First-principles data

Ni5Ge2 in P6_3cm, #185, silver interstitial by r²SCAN (remark: with one Ni atom pushed out of its site) → volume that one added Ag atom takes up 15.3 Å³
Ti3Ca2O8 in C2/m, #12, silver interstitial by r²SCAN → volume that one added Ag atom takes up 12.7 Å³, change of the cell's net moment with one Ag atom added 0.00 μB
ZnCdTe2 in I-42d, #122, silver interstitial by r²SCAN+rVV10 → volume that one added Ag atom takes up 20.5 Å³, change of the cell's net moment with one Ag atom added 0.00 μB
Hf3GeN in Cmcm, #63, silver interstitial by r²SCAN → volume that one added Ag atom takes up 29.8 Å³, change of the cell's net moment with one Ag atom added 0.00 μB